Computed values

## third TS in the Mo-O bond-breaking reaction between HF₂⁻(aq) and the MoO₃ model cluster MoO₂(OH)-OMoO₂OH, 1 further explicit water, etchant at 1 mol/L, a path on which the metal first binds the new group; at this point: Mo-O breaks and H transfer
B3LYP-D4/C-PCM results
Mo-O bond distance (bond to the leaving group): 2.533 Å
abs(ν_imag): 570 cm-1